Formula  Space group  System  Functional  Remark  Result  experiment
ε-iron monosilicide  -  -4.5% biaxial (110) strain at constant perpendicular cell length  HSEsol  -  calculated band gap 1.33 eV  unstrained FeSi (B20 (ε), P213): band gap = 0.05 eV
ordered Hf0.4Zr0.4Ti0.2O2  #160  -  PBEsol+DMFT  -  largest lasting magnetic moment of any d shell in the paramagnetic regime 0.000 μ_B; maximum instantaneous local moment of a d shell 1.141 μ_B  -
Ni4Co  #166  -  DFT-PBEsol  -  E_form 0.00 eV/atom  -
Ir3YSi2  #191  -  DFT (r2SCAN)  -  near-Fermi-level density of states (DOS, window half-width ≈ 0.2 eV) 0.292 states/eV per atom  -
CrSn12  Im-3  -  DFT-PBEsol  -  ρ 7.418 g/cm3; nearest-neighbor distance averaged over all atoms 3.102 Å; lattice parameter along the a axis 8.711 Å; mean distance d_avg of the 11 nearest atoms from the Sn site 3.254 Å  -
ordered Sn0.25Ge0.5Si0.25S2  #81  -  DFT-PBEsol  doubtful  directionally averaged hole effective mass (harmonic mean) 0.617 m0  -
Ti2W3Ta3  #71  external pressure of 16 GPa  HSE12  -  cell volume per atom 15.8 Å3/atom  -
SBr3  Cm  -  rev-vdW-DF2  -  cell volume per atom 29.1 Å3/atom  -
Ca3Au2AgTl3  P-62m  -  PET-OMAD-S (machine-learned potential)  -  stiffness matrix element C44 29.48 GPa; νH 0.322; vL (polycrystal) 2.845 km/s; polycrystalline transverse sound velocity 1.458 km/s; elastic Debye temperature θD 169.4 K  -
C16H6F4N2O2  #14  external pressure of 4 GPa  optPBE-vdW  doubtful  directionally averaged hole effective mass (harmonic mean) 3.177 m0  -
Ca2TiO4  I4/mmm  -  MACE-MPA-0 (machine-learned potential)  -  E_form -3.20 eV/atom  -
In5Ru4Fe  #123  external pressure of 7.5 GPa  PBEsol+DMFT  -  largest lasting magnetic moment of any d shell in the paramagnetic regime 1.897 μ_B; maximum instantaneous local moment of a d shell 2.338 μ_B; QP mass enhancement 2.540  -